Computed values

Within MACE-MPA-0 (machine-learned potential), CdAg2TiS4 (I-4) is found to have a lowest optical phonon at the zone centre (negative if imaginary) of 43.65 cm⁻¹. Within DFT-HSE06, IrPdCuGa (F-43m) (+2% biaxial strain in the (001) plane, other dimensions held) is found to have a lowest optical phonon at the zone centre (negative if imaginary) of 132.2 cm⁻¹.